First-principles data

K2BaCeBr8 (Pmmm) was studied in r2SCAN+rVV10 shifted to the HSE06 gap, where its calculated offset of the absorption onset above the band gap equals 0.50 eV, its photon energy at which the direct absorption coefficient reaches 10 μm⁻¹ equals 1.98 eV, its α<sub>direct</sub> at λ = 589 nm equals 15 per μm and its ideal solar cell efficiency for a 0.5 μm thick absorber with direct absorption only equals 19.6 %.
Ba1 Ga1 La1 Se4 (P2<sub>1</sub>/m, No. 11) was studied in r2SCAN+rVV10, where its E<sub>form</sub> equals -1.81 eV atom⁻¹.
Within r2SCAN, Au1 Sc1 Si1 (P-62m, No. 189) is found to have an average Sc Bader charge of 1.59 e, an average Au Bader charge of -1.15 e and an average Si Bader charge of -0.44 e.
Within r2SCAN, Ag6 F12 Os1 (R-3, No. 148) is found to have a maximum integrated spin magnetization within an atomic sphere of 1.34 μB.
The Mössbauer hyperfine parameters of 121Sb in Sb1 Te7 Y4 (P-4m2, No. 115) was studied in r2SCAN+rVV10, where its Sb Mössbauer shift δ (w.r.t. InSb) equals -1.96 mm/s, its signed quadrupole coupling constant (QCC) of Sb equals 17.73 mm/s, its antimony electric field gradient (V<sub>zz</sub>) equals -40.4 ×10²¹ V/m² and its EFG asymmetry parameter η at the Sb site equals 0.00.
Fe1 Sc2 Zr1 (Cmcm, No. 63) was studied in r2SCAN, where its shortest Zr–Fe distance equals 2.58 Å and its shortest Sc–Fe distance equals 2.71 Å.
Within r2SCAN shifted to the HSE06 gap, La2 O7 Pa2 (Fd-3m, No. 227) is found to have a n(0) of 2.71, an ε<sub>inf</sub> of 7.32, a refractive index n (λ = 589 nm) of 1.37, a photon energy at which the direct absorption coefficient reaches 1 μm⁻¹ of 1.13 eV, a calculated offset of the absorption onset above the band gap of 0.09 eV and a photon energy at which the direct absorption coefficient reaches 10 μm⁻¹ of 1.44 eV.
Gd1 O4 Rb5 (Pmmn, No. 59) was studied in r2SCAN+rVV10, where its E<sub>hull</sub> equals 22 meV atom⁻¹, its cohesive energy equals 3.81 eV atom⁻¹ and its mass density equals 4.34 g/cc.